crystal; system; theory; remark; result
α-cristobalite SiO2(101) with 4.9 single silanols per nm²; reaction O-H* + SnBr4 → O-SnBr3* + HBr (first ligand exchange), 1.63 nm² cell; r2SCAN+rVV10; -; "zero-point correction to the barrier height measured from the adsorbed reactants -0.07 eV; vibrational zero-point contribution to the saddle-point energy relative to the reactants at infinite separation -0.05 eV; zero-point correction to the adsorption energy of the unreacted molecule 0.03 eV; zero-point vibrational energy (ZPVE) correction to the energy of reaction, from separated reactants to separated products -0.13 eV"
amorphous In-Zn oxide (In:Zn = 2:1); "O atom (of a hydroxyl; neighbours In at 2.25 Å (which has 5 O), In at 2.29 Å (6 O), In at 2.32 Å (6 O); H at 0.971 Å; 0.97 Å from the defect) at interstitial H (charge +1; as a hydroxyl; nearest metals Zn at 2.4 Å, In at 2.6 Å, Zn at 2.8 Å, In at 2.9 Å and In at 2.9 Å), 1 eV broadening, energy scale calibrated to ZnO's measured peak"; r2SCAN with half a core hole; "such values missed their lab check; a learned potential made the glass"; "oxygen K-edge photoabsorption onset (defined by σ reaching 0.25 Mb) 533.38 eV; O K-edge absorption centroid position in the 528–548 eV window 539.69 eV; O K-edge XAS peak position (1st of 3 peaks) 535.3 eV; E_peak (O K-edge XAS, 2nd of 3 peaks) 539.0 eV; O K-edge XANES peak position (peak 3 of 3) 543.8 eV"
hydroxylated anatase TiO₂(001) at a terminal OH coverage of 4.7 nm⁻²; "N atom (in C8H26N4Zr; bonded to H, 2 C and Zr; donating an H bond to O; one of 2 alike) of reacted Zr(NMe2)4 (turned into C8H26N4Zr (with H2 from the slab, on O)), coverage 0.78 × 10¹⁴ cm⁻²"; PBEsol ΔSCF on r2SCAN+rVV10 geometries; "its lab check passed, but had no case like this; the real surface's full reconstruction is left out; other products may be lower"; EB(N 1s) (adsorbate-free surface E_vac = 0, calibrated to one experimental line) 405.01 eV
fluorinated monoclinic HfO₂(001) with 7.6 bridging F per nm²; recoil ejection of F from the surface, F recoil at polar 50° from the outward normal, random open azimuth, F outermost with 2 bonds to surface Hf atoms, 1.06 nm² slab cell, 0 K; r2SCAN meta-GGA; not checked against measurements; ΔE for removal of neutral F to infinity (all atoms frozen) 7.33 eV
gaseous FeMn(acac)3(hfac)2; from the solid, SG P1̄, 2 formula units in the primitive cell, crystallographic disorder modelled as ordered; rev-vdW-DF2; -; "total dipole moment μ_tot 8.89 D; mean r(Mn–O) 2.133 Å; mean r(Fe–O) 2.024 Å"
reactant complex for gas-phase oxidative addition of HF to W(CO)₅ to give WHF(CO)₅; spin-zero state; ωB97M-V//ωB97X-D3(BJ); not checked against measurements; H(298 K) − ΣH(free reactants, 298 K) -45.0 kJ mol⁻¹
single titanium atom on the (0001) face of zirconium; -; RPBE; "the same calculation in r2SCAN+rVV10 missed its lab check on metal adatoms; the program warned about an electronic state; the slab's magnetism may be an artefact"; adatom adsorption energy, E_ads = E(slab+atom) − E(slab) − E(atom) -3.694 eV
the gas-phase ligand exchange Ru(acac)2(CO)2 + Al(CH3)2Cl → Ru(acac)Cl(CO)2 + Al(acac)(CH3)2; acac: acetylacetonate; transition-state theory with Eckart tunneling on PW6B95-D3(BJ)//ωB97X-D3(BJ) (ωB97X-V for some structures); "not checked against measurements; overstated, as the saddle lies below the reactants"; "log₁₀ of the second-order rate constant (cm³ molecule⁻¹ s⁻¹) in the infinite-pressure limit at 100 °C -10.1; log₁₀ of the second-order rate constant (cm³ molecule⁻¹ s⁻¹) in the infinite-pressure limit at 200 °C -11.3; log₁₀ of the second-order rate constant (cm³ molecule⁻¹ s⁻¹) in the infinite-pressure limit at 300 °C -12.0; log₁₀ of the second-order rate constant (cm³ molecule⁻¹ s⁻¹) in the infinite-pressure limit at 400 °C -12.6"